DFT results

KNaSn2Cl6 [R3] by PBEsol → elastic Debye temperature 110.9 K
ZrPd2O6 [P-31m], +0.5% uniaxial strain along [1-100] by r2SCAN → lattice constant a 5.110 Å, lattice constant c 4.516 Å, density 6.524 g/cm³, mean distance to the nearest neighbour 2.003 Å, shortest distance from Pd to its first shell of neighbours 1.989 Å, longest distance from Pd to its first shell of neighbours 1.991 Å
Ga3PAsSb [Imm2] by MS0 → formation energy -0.26 eV per atom
TaPdGe [P6_3mc] by optB86b-vdW → volume 16.0 Å³ per atom